A (001) film of Mn2Zn5 (about 10 Å thick ({11-23} on the underlying hexagonal axes)) was studied in PBEsol (remark: not the ground state), where its lattice constant a equals 4.630 Å, its lattice constant b equals 11.72 Å, its mean distance to the nearest neighbour equals 2.548 Å and its height between the outermost atoms equals 9.291 Å. Ge1 Si4 (I-4m2) was studied in r²SCAN, where its lattice constant a equals 3.881 Å and its lattice constant c equals 27.37 Å. A Zn substitutional on Ga (site 3 of 3) in Al1 As4 Ga3 (P21) (1 in 12) was studied in r²SCAN, where its lattice constant a equals 6.956 Å, its lattice constant b equals 6.948 Å, its lattice constant c equals 6.952 Å, its mean distance from the doped site to its 4 nearest neighbours equals 2.482 Å and its change in volume per atom equals -0.502 %. A Bi substitutional on Zr in Hf1 Mg2 N4 Zr1 (P2/m) (1 in 4) was studied in r²SCAN, where its lattice constant a equals 5.480 Å, its lattice constant b equals 3.215 Å, its lattice constant c equals 5.575 Å, its mean distance from the doped site to its 6 nearest neighbours equals 2.324 Å and its change in volume per atom equals 1.799 %. Within PBEsol, a Ni substitutional on Fe in C2 Fe1 Sc1 (P4/nmm) (1 in 8) is found to have a lattice constant a of 3.316 Å, a lattice constant c of 7.210 Å, a mean distance from the doped site to its 4 nearest neighbours of 2.044 Å and a change in volume per atom of 0.030 %. Within r²SCAN, O5 Pd1 Te2 (C2/c) is found to have a lattice constant a of 12.52 Å, a lattice constant b of 5.482 Å and a lattice constant c of 7.559 Å. La3RuTe2 (I4/mmm) was studied in r²SCAN, where its lattice constant a equals 4.521 Å and its lattice constant c equals 18.94 Å. H2 I1 Na1 (P21/m) was studied in r2SCAN+D3(BJ), where its lattice constant a equals 4.424 Å, its lattice constant b equals 4.451 Å, its lattice constant c equals 9.370 Å and its β of the conventional cell equals 91.54 °. Within PBEsol, Ga substituting for Sn in MnCo2Sn (Fm-3m) (25% Ga) is found to have a lattice constant a of 5.836 Å, a mean distance from the doped site to its 8 nearest neighbours of 2.455 Å and a change in volume per atom of -3.250 %. Within HSE06, a Ca substitutional on Ba in Ba2 La1 O6 Ta1 (R-3) (1 in 8) is found to have a lattice constant a of 6.115 Å, a lattice constant c of 14.74 Å, a mean distance from the doped site to its 3 nearest neighbours of 2.457 Å and a change in volume per atom of -1.183 %. Within r²SCAN, Ca3 O6 Ta1 (R-3) is found to have a lattice constant a of 9.477 Å and a lattice constant c of 11.05 Å. Within PBEsol, Ag1 Al3 Ga4 (P-1) is found to have a lattice constant a of 2.810 Å, a lattice constant b of 4.844 Å and a lattice constant c of 10.23 Å. Within r²SCAN, Ba4 Mg5 Y1 (P4/mmm) is found to have a lattice constant a of 4.174 Å, a lattice constant c of 22.02 Å, a density of 3.288 g/cm³, a mean distance to the nearest neighbour of 3.616 Å and a shortest distance between two atoms of 3.231 Å. Cu2 K1 Nb1 Se4 (Cm) was studied in HSE06, where its lattice constant a equals 11.47 Å, its lattice constant b equals 15.66 Å and its lattice constant c equals 10.06 Å. Within r²SCAN, a Co substitutional on Ti in cubic perovskite strontium titanate (1 in 8) is found to have a lattice constant a of 3.902 Å. Within r²SCAN, a W substitutional on Zr (site 2 of 2) in Hf4 N8 Zr3 (C2/m) (1 in 6) is found to have a lattice constant a of 8.996 Å, a lattice constant b of 9.014 Å, a lattice constant c of 6.362 Å, a mean distance from the doped site to its 6 nearest neighbours of 2.223 Å and a change in volume per atom of -1.616 %. Gd substituting for Y in Y2Pt3NiGe4 (C222) (1 in 6) was studied in PBEsol (remark: doubtful: the k-mesh, or the interpolation on it, may be too coarse), where its lattice constant a equals 5.865 Å, its lattice constant b equals 5.880 Å and its lattice constant c equals 10.23 Å. Within r²SCAN, P substituting for Ru in RuO2 (P42/mnm) (25% P) is found to have a lattice constant a of 4.610 Å, a lattice constant c of 2.858 Å and a mean distance from the doped site to its 6 nearest neighbours of 1.823 Å. Within r²SCAN, Ga4 Sc1 Zr1 (F-43m) is found to have a lattice constant a of 7.427 Å. Within r²SCAN, Ca substituting for Sr in Sr2H3NO6 (P-62m) (1 in 4) is found to have a lattice constant a of 6.536 Å, a lattice constant c of 3.499 Å, a mean distance from the doped site to its 15 nearest neighbours of 2.667 Å and a change in volume per atom of -3.385 %. Within r²SCAN, an Au substitutional on Pd (next to 3 Cd and 6 La) in Cd1 La1 Pd1 (P31m) (1 in 9) is found to have a lattice constant a of 7.779 Å, a lattice constant c of 4.131 Å, a mean distance from the doped site to its 9 nearest neighbours of 3.118 Å and a change in volume per atom of 0.615 %. Within r²SCAN, C3 Nb3 Zr1 (R3m) is found to have a lattice constant a of 3.178 Å, a lattice constant c of 31.23 Å, a density of 7.404 g/cm³, a mean distance to the nearest neighbour of 2.220 Å and a shortest distance between two atoms of 2.154 Å. Ag2 Ca3 Zn7 (R-3m) was studied in r²SCAN, where its lattice constant a equals 5.462 Å, its lattice constant c equals 26.40 Å, its density equals 5.798 g/cm³, its mean distance to the nearest neighbour equals 2.814 Å and its shortest distance between two atoms equals 2.700 Å. An Ag substitutional on In in In1 Ni1 Rh1 Zr1 (F-43m) (1 in 8) was studied in r²SCAN, where its lattice constant a equals 6.379 Å, its mean distance from the doped site to its 8 nearest neighbours equals 2.791 Å and its change in volume per atom equals -0.589 %. La2Ni4AlP3 (P-4m2) was studied in r²SCAN, where its lattice constant a equals 4.024 Å and its lattice constant c equals 9.650 Å. Within r²SCAN, an Al substitutional on Sn in Ge2 La2 Sn1 (P4/mbm) (1 in 6) is found to have a lattice constant a of 7.662 Å, a lattice constant c of 4.494 Å, a mean distance from the doped site to its 4 nearest neighbours of 2.976 Å and a change in volume per atom of -0.707 %. S3 Te1 Zn4 (R3m) was studied in HSE06, where its lattice constant a equals 3.965 Å, its lattice constant c equals 38.92 Å, its density equals 4.563 g/cm³, its mean distance to the nearest neighbour equals 2.378 Å and its shortest distance between two atoms equals 2.328 Å. Te substituting for S in alpha-YSF (P4/nmm) (1 in 8) was studied in HSE06, where its lattice constant a equals 3.805 Å, its lattice constant c equals 6.936 Å, its mean distance from the doped site to its 13 nearest neighbours equals 3.151 Å and its change in volume per atom equals 3.710 %. A Mn substitutional on Zn (site 1 of 2) in Cd1 Hg2 Se5 Zn2 (Cm) (1 in 6) was studied in r²SCAN, where its lattice constant a equals 7.305 Å, its lattice constant b equals 4.217 Å, its lattice constant c equals 17.54 Å, its mean distance from the doped site to its 4 nearest neighbours equals 2.572 Å and its change in volume per atom equals 0.675 %. An Au substitutional on Zn in Ba1 Ge3 Zn1 (I4mm) (1 in 5) was studied in r²SCAN, where its lattice constant a equals 4.731 Å, its lattice constant c equals 10.10 Å, its mean distance from the doped site to its 5 nearest neighbours equals 2.642 Å and its change in volume per atom equals 0.267 %. WMoS4 (Amm2) was studied in r2SCAN+D3(BJ), where its lattice constant a equals 3.176 Å, its lattice constant b equals 12.54 Å and its lattice constant c equals 5.482 Å. EuZn2Ga2 (P4/nmm) was studied in PBEsol (remark: doubtful: the k-mesh, or the interpolation on it, may be too coarse), where its lattice constant a equals 4.173 Å and its lattice constant c equals 10.66 Å.